Formula	Symmetry	Method	Electronic DOS at the Fermi energy [per eV per atom]
Y4CuC2S	P-6m2	r2SCAN	0.28
La4AsP2	Cmcm	r2SCAN+rVV10	0.50